{"formula": "lanthanum platinum borocarbide(100) surface", "sg": "I4/mmm", "case": "thickness t = 7.7 Å", "xc": "r²SCAN+SOC", "calculated VBM–CBM gap [eV]": 0.0, "experimental value": "bulk LaPt2B2C (LuNi2B2C type, I4/mmm): band gap 0 eV (a metal, no gap)"}
{"formula": "wurtzite-derived cadmium germanium nitride(010) surface", "case": "thickness t = 3.4 Å", "xc": "DFT (PBEsol)", "calculated VBM–CBM gap [eV]": 1.4}
{"formula": "RhPdZnGa", "case": "(110) film, about 8 Å thick, with Cd for the outermost Ga", "xc": "hybrid DFT (HSE06)", "calculated VBM–CBM gap [eV]": 0.0}
{"formula": "ZrNiSi2", "sg": "Cmcm", "xc": "DFT (PBEsol)", "calculated VBM–CBM gap [eV]": 0.0}